Simulation summary

r2SCAN+SOC run on HfSe3, freestanding sheet finished: EA = 4.77 eV
WC run on (001) Fe13Si2 surface [C2/m], 14.0 Å film finished: E_vac − E_F = 3.79 eV
HSE06 run on (100) RuCs2O2Cl4 surface [I4/mmm], 14.5 Å film finished: theoretical bandgap = 2.99 eV
HLE17 run on TaMg2N3 [C2/c] finished: theoretical bandgap = 1.93 eV
SG4 run on HfTiCrSi2 [Cmmm] (remark: doubtful: the cell and its end members may not have kept one structure) finished: mixing enthalpy with respect to P4/mbm Hf2CrSi2 and P4/mbm Ti2CrSi2 = 10.82 meV/atom
r2SCAN run on (100) MnCd4S4Se surface [I-4], 13.8 Å film finished: EA = 4.62 eV
r2SCAN run on BiSn3Pd4Ba2 [P-4m2], Cd substitutional on Sn (Cd_Sn) (4-fold site), 1 in 9 finished: substitutional energy = 0.30 eV
SevenNet-l3i5 (machine-learned potential) run on ZrCdTlF7 [Cmcm], neutral Tl vacancy (V_Tl), 40-atom cell, from the pure elements finished: formation energy = 2.35 eV
HSE06 run on Pt3Mo7W2 [Pm], neutral antisite Pt on the Mo sublattice (Pt_Mo) (site 1 of 4), 24-atom cell finished: electronic density of states near the Fermi level (within about 0.4 eV) = 0.579 states/eV per atom
PBEsol+DMFT run on (001) FeLaF6 surface [Fm-3m], 12.8 Å film finished: largest screened d-shell local moment in the paramagnetic phase = 4.812 Bohr magnetons, largest instantaneous d-shell moment m_inst = 4.830 Bohr magnetons
PBEsol run on (010) InTi4 surface [Immm], 3.9 Å film finished: electronic density of states near the Fermi level (within about 0.2 eV) = 1.385 states/eV per atom
rVV10+SOC run on PtTiSc [P-62m] finished: formation energy from the elements = -0.81 eV atom⁻¹